Simulation summary

Compound, Case, Method, Remark, Mean H-Ge ICOHP (added H bonded to 1 Ge) [eV], Mean H-Ge bond order ICOBI (added H bonded to 1 Ge)
"bare buckled-dimer Ge(100), p(2×2) cell, following hydrogen adsorption to 1.6 × 10¹⁴ cm⁻²", "periodic surface cell, 1.28 nm² in area", r2SCAN+rVV10, from a provisional projection, -6.03, 0.93